strontium monoaluminate in P6122, hexagonal was studied in DFT-r2SCAN, where its ab-plane effective electron mass equals 0.45 mₑ and its conduction-band effective mass along c equals 0.44 mₑ.
Within DFT-r2SCAN, MgAl4S7 in Pmn21, orthorhombic is found to have an effective electron mass in the a direction of 0.29 mₑ, an electron effective mass m_e* along the b direction of 0.47 mₑ and a conduction-band effective mass along c of 0.53 mₑ.
Sr2CaAlO4F in Fmmm was studied in DFT-r2SCAN, where its effective electron mass in the a direction equals 0.44 mₑ, its electron effective mass m_e* along the b direction equals 0.44 mₑ and its conduction-band effective mass along c equals 0.45 mₑ.
AgInTeSe in I212121, orthorhombic was studied in r2SCAN+rVV10, where its conduction-band effective mass along c equals 0.069 mₑ, its effective electron mass in the a direction equals 0.071 mₑ and its electron effective mass m_e* along the b direction equals 0.084 mₑ.
Within r2SCAN+rVV10, PbErInCl6 in P-31c, trigonal is found to have an ab-plane effective electron mass of 1.1 mₑ and a conduction-band effective mass along c of 2.6 mₑ.
Within DFT-r2SCAN, EuLuSi4N7 in P63mc, hexagonal is found to have an ab-plane effective electron mass of 0.59 mₑ and a conduction-band effective mass along c of 0.34 mₑ.
C6H7N3O in C2/c, monoclinic was studied in r2SCAN+rVV10, where its electron effective mass m_e* along the b direction equals 1.9 mₑ, its electron m* at 24° relative to [10−1] equals 3.8 mₑ and its electron m* at 5° relative to [101] equals 9.7 mₑ.
Within r2SCAN+rVV10, C20H18 in C2, monoclinic is found to have an electron effective mass m_e* along the b direction of 2.3 mₑ, an effective mass of electrons at an angle of 10° to the crystallographic a axis of 6.6 mₑ and an electron effective mass along a direction 10° from the reciprocal axis c* of 8.9 mₑ.